1. ZrTi2Sr3O9 (P-3m1, #164): evGW@r2SCAN calculated smallest direct gap 5.054 eV
2. TlGeSbCl6 (P312, #149): vdW-DF2 (remark: doubtful: it relaxed to a cell whose proportions differ from the given one's by over 8%) calculated smallest direct gap 2.517 eV
3. CaNaAt3 (P63/mmc, #194), external pressure of 2 GPa: MVS calculated smallest direct gap 2.882 eV
4. Al2ScCNO (R-3m, #166), +3% strain along [11-20], no Poisson relaxation: HSE06 calculated smallest direct gap 1.875 eV, energy relative to the unstrained cell 11.74 meV/atom, uniaxial stress, positive in tension 11.02 GPa